Compound & Symmetry & Case & Method & DOS within ~0.2 eV of E_F [states/eV per atom] \\
\hline
Ta3AsP2 & P-6m2 & (11-20) surface, 6.6 Å film & r²SCAN+SOC & 0.143 \\